First-principles data

Formula  Space group  System  Theory  Result
BaMg<sub>2</sub>N<sub>2</sub> (barium magnesium nitride)  P-3m1, #164  -  hybrid DFT (HSE06)  magnetic moment 0.0 μB/atom
Mo-Tc compound Mo<sub>2</sub>Tc  I4/mmm, #139  (211) facet  r2SCAN+rVV10  surface formation energy 3.5 J/m²
Cs2InHfV3O12  P213  -  r2SCAN+U  density 4.75 g/cc; energy relative to competing phases -37 meV/atom
SrSiTeO6  P312  -  G0W0 with spin-orbit coupling  calculated E<sub>g</sub> 6.7 eV
Te<sub>3</sub>S  P3<sub>1</sub>21, #152  temperature: 300, carriers: electrons, doping: 19  DFT (r2SCAN)  AMSET-calculated n-type mobility at 300 K along the axis with the second-highest mobility 77 cm²/Vs; ratio of POP to total scattering rate for electrons in the pristine crystal at T = 300 K 79 %; Fröhlich scattering rate for electrons in the pristine material at 300 K 29.4 per ps; AMSET-calculated mobility at 300 K for an electron concentration of 10¹⁹ cm⁻³ 67 cm²/Vs; AMSET n-type conductivity at 300 K for n = 10¹⁹ cm⁻³ 107 S/cm; maximum n-type power factor along the best axis at 300 K (AMSET) 17.6 μW/(cm K²)
PtTe8  Fmmm  -  r2SCAN+rVV10  V/N 30 Å3/atom
Sn<sub>17</sub>Ge<sub>6</sub> (tin germanide)  I-43m, #217  temperature: 300  DFT (r2SCAN)  largest eigenvalue of κ<sub>lat</sub> (r2SCAN, phonon BTE, T = 300 K) 7.48 W m⁻¹ K⁻¹; κ<sub>L</sub> (avg., isotopically pure, 300 K, r2SCAN-BTE) 8.25 W m⁻¹ K⁻¹; Γ<sub>4ph</sub>/Γ<sub>total</sub> of heat-carrying phonons at 300 K (r2SCAN, BTE) 11.8 %; phonon MFP at 50% of cumulative κ<sub>L</sub> at 300 K from the Boltzmann transport equation with r2SCAN 473.6 nm; lattice thermal conductivity along the a axis at 300 K from the Boltzmann transport equation with r2SCAN 7.48 W m⁻¹ K⁻¹; BTE-calculated b-direction phonon thermal conductivity κ<sub>ph</sub> at 300 K in r2SCAN 7.48 W m⁻¹ K⁻¹
Ta<sub>2</sub>NbB<sub>3</sub>O<sub>12</sub>  I4<sub>1</sub>/amd, #141  -  DFT (r2SCAN)  magnetic moment 0.0 μB/atom